DFT results

cubic Fr2NaYbCl6 in Fm-3m, No. 225 / HSE06 / computed band gap 3.67 eV
monoclinic ScSe2 in C2/m, No. 12 / HSE06 / computed band gap 1.94 eV
orthorhombic Ca2AuTe in Cmcm, No. 63 / HSE06 / computed band gap 0.00 eV
Sr3Ti5O12 in C2/c / r²SCAN+U / computed band gap 1.47 eV
tetragonal LaFe2SiP in I4mm, No. 107 / r2SCAN / computed band gap 0.00 eV
BaAu2GeSe3S in P1 / HSE06 / computed band gap 1.25 eV
Cs3In2Cl9 in R-3c / HSE06 / computed band gap 4.94 eV
M-LiTa3O8 / HSE06 / computed band gap 4.98 eV
C11H10Cl2N2O9 in P21212 / r²SCAN+rVV10 / computed band gap 3.25 eV
C12H28N6NiS2 in P-1 / r²SCAN+rVV10 / computed band gap 2.46 eV
monoclinic LaPuBr5 in P21/m, No. 11 / HSE06 / computed band gap 0.65 eV
monoclinic Li4MgBr6 in Cc, No. 9 / r²SCAN+rVV10 / computed band gap 5.07 eV
tetragonal Rb3Pu2O7 in I4/mmm, No. 139 / r2SCAN / computed band gap 0.00 eV
AlB in R3m / HSE06 / computed band gap 0.00 eV
trigonal Cs3Ca2CdBr9 in P-3m1, No. 164 / HSE06 / computed band gap 4.58 eV
Tb2GeBr2 in P-3m1 / HSE06 (remark: 4f levels left out) / computed band gap 0.40 eV
orthorhombic Pd2Ag3Au in Cmmm, No. 65 / r2SCAN / computed band gap 0.00 eV
orthorhombic LiAg3O2 in Ibam, No. 72 / HSE06 / computed band gap 1.84 eV
tetragonal Pd2AuBi in P4/mmm, No. 123 / r2SCAN / computed band gap 0.00 eV
monoclinic Y2Zr3Si4 in P21/c, No. 14 / r2SCAN / computed band gap 0.00 eV
monoclinic Cs2NaZrI6 in C2/m, No. 12 / HSE06 / computed band gap 1.24 eV
tetragonal Rh2PdSn2 in P4/mbm, No. 127 / HSE06 / computed band gap 0.00 eV
monoclinic Ag4MgPd3O8 in C2/m, No. 12 / HSE06 / computed band gap 0.00 eV
Na2Zn(SeO4)2·2H2O in P-1 / HSE06 / computed band gap 5.45 eV
tetragonal Ba8AgAs5 in I-4, No. 82 / HSE06 / computed band gap 1.50 eV
tetragonal MgCu4Zn3 in P4/mmm, No. 123 / r2SCAN / computed band gap 0.00 eV
rhombohedral CoPuF6 in R-3, No. 148 / HSE06 / computed band gap 2.48 eV
monoclinic Ag2ThBr8 in C2/m, No. 12 / r²SCAN+rVV10 / computed band gap 1.82 eV
orthorhombic NiRuPt2 in Pmmm, No. 47 / HSE06 / computed band gap 0.00 eV
half-Heusler ZrPtPb / HSE06 / computed band gap 1.10 eV
monoclinic KAu(N3)4 in C2/c, No. 15 / HSE06 / computed band gap 2.63 eV
RbAg2ZrBr8 in P-1 / r²SCAN+rVV10 / computed band gap 0.00 eV